DFT results

compound	symmetry	case	functional	band gap in RPBE [eV]	measured
LaNiSb	P6_3/mmc	compare: mixture	RPBE	0.00	-
SrIn3Ge	I4mm	compare: mixture	RPBE	0.00	-
LaIrP	I41md	compare: structure	RPBE	0.00	band gap = 0 eV (a metal, no gap)
LiCu2Si	Fm-3m	compare: elements	RPBE	0.00	-
MgTeO4	Cmmm	compare: structure	RPBE	0.72	-
LiSn2	P4/mmm	compare: mixture	RPBE	0.00	-
MgZrGe	Pnma	compare: mixture	RPBE	0.00	-
BaMo3Te3	P6_3/m	compare: mixture	RPBE	0.00	-